When spinel iron(II) orthogermanate is calculated with r2SCAN+U, the calculated band gap volume deformation potential is -2.85 eV, the band gap pressure coefficient is 15.3 meV per GPa, the calculated direct-gap volume deformation potential aV is -2.89 eV and the increase in the magnetic moments when the cell volume grows by 1% is 0.06 %. We ran r2SCAN+rVV10 on wurtzite carborundum (remark: or more) and found that its smallest vertical gap to the next band up among states near the conduction band edge is 5.00 eV and its CB to CB+1 separation ΔE at the CBM k-point is 5.00 eV. We ran DFT-r2SCAN on the (013) surface of SrAu2In2 in Pnma and found that its workfunction is 3.62 eV. We ran r2SCAN+U on the (010) surface of CaMnB2O5 in P21/c and found that its surface energy per unit area is 0.53 J/m2. We ran DFT-r2SCAN on the (310) surface of Ca7Mg4AuO12 in Cm and found that its surface energy per unit area is 0.97 J/m2. We ran DFT-r2SCAN on CaHg3 in P63/mmc and found that its net magnetization is 0.00 μB/atom. We ran DFT-r2SCAN on the (102) surface plane of melilite-type Ba2MnSi2O7 (remark: perhaps lowered by a distortion) and found that its surface energy per unit area is 0.92 J/m2. We ran DFT-r2SCAN on V5Ge in Cmmm and found that its calculated density is 6.80 g/cm³, its decomposition energy ΔEd (compound minus competing phases) is 49 meV/atom, its cohesive energy per atom is 4.76 eV per atom and its total DOS at the Fermi energy is 0.73 per eV per atom. We ran r2SCAN+rVV10 on the (101) surface plane of LaCoSb2 in P4/nmm and found that its surface energy per unit area is 0.99 J/m2. When chalcopyrite BeSnAs2 is calculated with QSGW with the vertex, the vertex-corrected QSGW band gap is 1.57 eV and the minimum direct band gap from QSGW with vertex corrections is 1.83 eV. When the (101) surface plane of Y5Sn4 in Pnma is calculated with DFT-r2SCAN, the surface energy per unit area is 1.00 J/m2. When MnFeGaO4 in Imma is calculated with r2SCAN+U, the bulk modulus B0 is 179 GPa.